First-principles data

At the HSE06-D3(BJ)//r2SCAN+rVV10 level, the reaction Cl* + H* → HCl(g) (recombinative desorption) at the two atoms of one dimer (Ga-Cl and P-H) on otherwise clean GaP(001)-2×4, mixed-dimer model (2.36 nm² surface cell) (remark: not checked against measurements) shows an energy of the separated products relative to the initial state of 1.71 eV.

At the rev-vdW-DF2 level, ferromagnetic Ni(111) with one Ni atom at a depth of 4.0 Å replaced by H (H at the side of the vacancy, vacancy formation included) shows a H height above the topmost atoms of the clean surface of -4.86 Å, an off-site relaxation distance of hydrogen of 1.49 Å, a H–Ni nearest-neighbour distance of 1.76 Å, a QTAIM charge of H of -0.14 e, a slab magnetic moment change of -1.0 μ_B and a maximum host-atom displacement of 0.05 Å.

According to r2SCAN+rVV10, the etch step *GaF2 + *N + HF(g) + H2O(g) → *GaF2-F + *N-H + H2O(g), where F is shared with Ga (HF splitting its H-F bond over GaF2 and N, with H2O as the proton's relay) on GaN(0001) with F:Ga(top) = 3:4 (surface unit cell of 1.05 nm²) (remark: the polar slab has an unscreened field) has a ZPE correction to ΔE<sub>coads</sub> of both molecules before reaction of 0.21 eV.

According to LAK on r2SCAN geometries, an O atom (bonded to 1 Ga and 3 Zn; 3.16 Å from the defect) at an O vacancy holding one H (charge +1; as H on metal; the missing O was bonded to 1 In and 2 Zn; nearest metals Zn at 1.8 Å, In at 2.0 Å, Zn at 2.6 Å, Zn at 3.4 Å and Zn at 3.4 Å) in amorphous In-Ga-Zn oxide (In:Ga:Zn = 2:1:3) (remark: such values missed their lab check; a learned potential made the glass) has a C_Q (e²qQ/h) of ¹⁷O of -2.49 MHz.

At the r2SCAN + T-matrix and Boltzmann transport level, Mo<sub>Al</sub> in zincblende AlSb (defect conc. 1E20/cm3, q = +1, 2 unpaired e⁻, excl. free-carrier scattering) (remark: this method missed its lab check on dopants that give free carriers; the defect's scattering is probably a little low; leaves out scattering by the defect's spin or reorientation) shows an average phonon-defect scattering rate at 0.5 THz of 0.075 ns⁻¹, an average phonon-defect scattering rate at 1 THz of 1.6 ns⁻¹, an average phonon-defect scattering rate at 1.5 THz of 33 ns⁻¹, an average phonon-defect scattering rate at 2 THz of 58 ns⁻¹ and an average phonon-defect scattering rate at 3 THz of 49 ns⁻¹.

According to ωB97X-D3(BJ), the transition state of the gas-phase oxidative addition Ru(CH2CHCHCH2)(CO)2 + CH4 → RuH(CH2CHCHCH2)(CH3)(CO)2 (singlet path, step 2 of 2) has a length of the C–H bond that is cleaved in the reaction of 1.65 Å, a C–H Mayer BO (bond cleaved in the reaction) of 0.26, a r_Ru–C (bond formed during the reaction) of 2.23 Å, a Mayer bond order of the new Ru–C bond made by the reaction of 0.71, a r_Ru–H (bond formed during the reaction) of 1.59 Å and a Mayer bond order of the new Ru–H bond made by the reaction of 0.63.

At the DFT-r2SCAN level, the Cu_Mo + N_i defect complex in Mo (Im-3m) (separated by 3.52 Å, 2 host atoms adjacent to both, 6 Mo around N, 108-site supercell) shows a relaxation volume change ΔV<sub>rel</sub> on pairing of 0.1 Å^3, a maximum host-atom displacement of 0.38 Å, a partial charge on copper from Bader analysis of -0.38 e, a shortest Cu-Mo interatomic distance of 2.72 Å, a distance of the copper atom from its nominal lattice position of 0.04 Å and a partial charge on nitrogen from Bader analysis of -1.52 e.

According to RPBE//rev-vdW-DF2, the reaction CHCHNH2* → CHCHNH* + H* on Ni/Si-terminated NiSi(010) (axes b < a < c) (remark: not checked against measurements) has a reaction energy with each species adsorbed separately of -0.56 eV.

According to one-shot HSE06 on r2SCAN+rVV10 orbitals and geometries, an unsupported (111) nanosheet comprising 6 cationic layers of m-ZrO<sub>2</sub> (P21/c) (bare film, 1 Zr replaced by Ge per 49 Å², dopants one cation layer below the surface) (remark: the same calculation in r2SCAN+rVV10 missed its lab check) has an energy change on moving Ge from the film's middle to the site, negative if favorable of -0.404 eV per Ge.

According to DFT-PBEsol, interstitial F at the coincidence interface of Al<sub>3</sub>Sc(111) with N-terminated WC-type TaN(0001) (one solute atom per 0.87 nm², with TaN strained -1.6% and -1.6% to fit a 1:4 surface-cell match at 0° rotation) (remark: the same calculation in r2SCAN missed its lab check; an idealized interface, with no sites tried inside the TaN; the fracture surfaces are metastable; the conductor would break within itself first) has a Rice-Wang strengthening energy per solute atom (positive = strengthening, negative = embrittling), solute remaining on the Al<sub>3</sub>Sc surface of -1.50 eV.

At the DFT-r2SCAN level, an In atom (bonded to 6 O; 3.95 Å from the defect) at an O vacancy with one H 2.5 Å away (charge -1; as H on metal; the missing O was bonded to 3 In; the metals nearest to the vacant site are In at 1.7 Å, In at 2.0 Å, In at 2.5 Å, In at 3.3 Å and In at 4.0 Å) in In<sub>2</sub>O<sub>3</sub> (amorphous) (remark: such values missed their lab check, which had only other elements; a learned potential made the glass; it may ionize in a larger cell; metals trap two of the electrons, and in HSE06 such forms are almost never as stable as charge +1) shows a nuclear quadrupole interaction constant C_Q(¹¹⁵In) of -179 MHz and a η<sub>Q</sub> of 0.60.

At the r2SCAN+rVV10 level, 2-atom Re nucleus on a substrate-free MoS<sub>2</sub> monolayer with one S vacancy for every 16 top S sites (remark: this method missed its lab check; reactions weren't searched for, so a lower one may exist) shows an energy difference E(surface bonds broken) − E(lowest intact form) of -0.69 eV.

At the ωB97X-D3(BJ) level, gaseous SiCl3(hfac)⁺ (doublet, cation of: trichloro(hexafluoroacetylacetonato)silane) shows a maximum Hirshfeld spin population ρ<sub>s</sub>(Cl) of 0.61 and a hfac Hirshfeld spin of 0.00.

According to DFT-HSE06, Nb<sub>B</sub> in Al<sub>7</sub>BN<sub>8</sub> (Cm) (chemically ordered alloy) has a d<sub>NN</sub>(Nb–N) at q = +2 of 1.94 Å, a Δr(Nb) from the lattice site, q = +2 of 0.15 Å, a d<sub>NN</sub>(Nb–N) at q = +1 of 1.96 Å, a Δr(Nb) from the lattice site, q = +1 of 0.26 Å, a d<sub>NN</sub>(Nb–N) at q = 0 of 2.08 Å and a Δr(Nb) from the lattice site, q = 0 of 0.34 Å.

At the one-shot HSE06 on r2SCAN+rVV10 orbitals and geometries level, a free-standing (010) film of 6 cation layers cut from polar orthorhombic (Pca21) Hf0.5Zr0.5O2 (polar axis c, Hf and Zr in alternate planes, 2×1 cell, bare, doped with 1 Si for Hf per 53 Å² cell, dopants in the outermost cation layer) (remark: not checked against measurements; the k-mesh can miss a band edge) shows an IP (surface near the dopants) of 8.67 eV, an ionization energy at the surface far from the dopants of 8.84 eV, an E<sub>vac</sub> − E<sub>CBM</sub> at the surface near the dopants of 3.26 eV, an electron affinity χ on the far side of the film of 3.43 eV and a calculated band gap (counting any surface states) of 5.41 eV.

According to rev-vdW-DF2, CH<sub>3</sub>CHCH<sub>2</sub> adsorbed on silicon-terminated CoSi<sub>2</sub>(111) after deposition of 16.1 at./nm² of silicon (1.12 nm² surface supercell) has a net Bader charge of the adsorbate of -1.08 e, a Δφ on adsorption of -0.59 eV and a highest adsorbate normal-mode frequency (harmonic approximation) of 2997 cm^-1.